First-principles data

## SrAuSb (P-6m2), -1.6% uniaxial strain along [11-20]
HSE06 results
near-Fermi-level density of states (DOS, window half-width ≈ 0.2 eV): 0.127 states/eV per atom
elastic strain energy: 2.465 meV/atom
uniaxial tensile stress (negative in compression): -1.680 GPa

## SrRhAl4Si2 (P4/mmm, no. 123)
r2SCAN results
near-Fermi-level density of states (DOS, window half-width ≈ 0.2 eV): 0.200 states/eV per atom

## TaVW2 (P2/m)
SG4 results
near-Fermi-level density of states (DOS, window half-width ≈ 0.2 eV): 0.865 states/eV per atom
mean Fermi speed: 4.670 10⁵ m/s

## Hf2TiSe4Te2 (P3m1, no. 156), +6.75% shear strain between [11-20] and [0001]
HSE06+D3(BJ) results
near-Fermi-level density of states (DOS, window half-width ≈ 0.2 eV): 0.156 states/eV per atom
elastic strain energy: 7.129 meV/atom
shear stress σs: 1.372 GPa

## LaRhP (I4_1md, no. 109), -2.4% uniaxial strain along [110]
HISS+SOC results
near-Fermi-level density of states (DOS, window half-width ≈ 0.2 eV): 0.354 states/eV per atom
elastic strain energy: 4.990 meV/atom
uniaxial tensile stress (negative in compression): -3.314 GPa

## K3RbIn2Sb2 (Pm), on the lattice of K3RbAg2Sb2
LDA results
near-Fermi-level density of states (DOS, window half-width ≈ 0.2 eV): 0.475 states/eV per atom

## TaWGe2Si2 (C2/m)
r²SCAN+D3(BJ)+SOC results
near-Fermi-level density of states (DOS, window half-width ≈ 0.2 eV): 0.239 states/eV per atom

## Pd2Cu3In (P-62m, no. 189)
rSCAN results
near-Fermi-level density of states (DOS, window half-width ≈ 0.2 eV): 0.349 states/eV per atom

## Zr3HfCN3 (I4mm)
r2SCAN results
near-Fermi-level density of states (DOS, window half-width ≈ 0.2 eV): 0.263 states/eV per atom

## AsP (P-3m1, no. 164), at 6 GPa
r²SCAN+D4 results
near-Fermi-level density of states (DOS, window half-width ≈ 0.2 eV): 0.148 states/eV per atom

## YOsGe3 (I4mm, no. 107)
r2SCAN results
near-Fermi-level density of states (DOS, window half-width ≈ 0.2 eV): 0.337 states/eV per atom

## YScPdPt (Amm2, no. 38), on the lattice of YScPdCu
LDA results
near-Fermi-level density of states (DOS, window half-width ≈ 0.2 eV): 0.720 states/eV per atom
mean Fermi speed: 4.068 10⁵ m/s

## Au2Cu2SnSb (I4mm, no. 107)
r²SCAN-L results
near-Fermi-level density of states (DOS, window half-width ≈ 0.2 eV): 0.306 states/eV per atom

## BaCaN4 (C2), -3% biaxial strain in the (001) plane
WC results
near-Fermi-level density of states (DOS, window half-width ≈ 0.2 eV): 0.459 states/eV per atom
elastic strain energy: 8.294 meV/atom
mean biaxial stress (tension positive): -2.960 GPa

## α-Sn (Fd-3m, no. 227), +4.5% biaxial strain in the (001) plane
r2SCAN results
near-Fermi-level density of states (DOS, window half-width ≈ 0.2 eV): 0.072 states/eV per atom
elastic strain energy: 27.38 meV/atom
mean biaxial stress (tension positive): 2.567 GPa

## CdAgPt2In2 (P-4m2)
r²SCAN+SOC results
near-Fermi-level density of states (DOS, window half-width ≈ 0.2 eV): 0.426 states/eV per atom

## VTa3 (P4/mmm, no. 123), on the lattice of VW3
HSE12 results
near-Fermi-level density of states (DOS, window half-width ≈ 0.2 eV): 1.011 states/eV per atom
mean Fermi speed: 6.395 10⁵ m/s

## Si5C3 (R3m, no. 160), -1% uniaxial strain along [0001]
r²SCAN+D3(BJ)-ATM results
near-Fermi-level density of states (DOS, window half-width ≈ 0.2 eV): 0.147 states/eV per atom
elastic strain energy: 1.816 meV/atom
uniaxial tensile stress (negative in compression): -4.431 GPa

## hexagonal close-packed Al, +2.4% shear strain between [1-100] and [0001]
r2SCAN results
near-Fermi-level density of states (DOS, window half-width ≈ 0.2 eV): 0.387 states/eV per atom
mean Fermi speed: 15.06 10⁵ m/s
elastic strain energy: 1.481 meV/atom
shear stress σs: 0.854 GPa

## NiAuTe (F-43m, no. 216)
WC results
near-Fermi-level density of states (DOS, window half-width ≈ 0.2 eV): 0.530 states/eV per atom
mean Fermi speed: 6.072 10⁵ m/s

## ScHfZr2 (P4/mmm, no. 123)
r2SCAN results
near-Fermi-level density of states (DOS, window half-width ≈ 0.2 eV): 1.430 states/eV per atom
mean Fermi speed: 3.096 10⁵ m/s
direction-averaged Drude plasma frequency: 4.612 eV
intraband plasma energy for polarisation parallel to the basal plane: 4.752 eV
c-axis Drude plasma frequency: 4.317 eV
orientation-averaged ρλ product: 8.670 10⁻¹⁶ Ω m²

## ZrPt3Si2 (P6/mmm, no. 191)
PBEsol results
near-Fermi-level density of states (DOS, window half-width ≈ 0.2 eV): 0.741 states/eV per atom
G_Hill: 56.65 GPa
Hill-averaged Young's modulus: 156.0 GPa
elastic stiffness coefficient c11: 277.6 GPa
elastic stiffness coefficient c12: 167.3 GPa
elastic stiffness coefficient c13: 159.9 GPa

## SrHg2Ge2 (I4/mmm, no. 139)
rev-vdW-DF2 results
near-Fermi-level density of states (DOS, window half-width ≈ 0.2 eV): 0.358 states/eV per atom

## PtCu3 (P6_3/mmc, no. 194)
PBEsol results
near-Fermi-level density of states (DOS, window half-width ≈ 0.2 eV): 0.373 states/eV per atom
G_Hill: 55.66 GPa
Hill-averaged Young's modulus: 152.4 GPa
relative energy E_rel (reference: Pm-3m structure): 22.53 meV/atom
Poisson's ratio (Hill): 0.369
longitudinal acoustic velocity (polycrystalline average): 4.547 km/s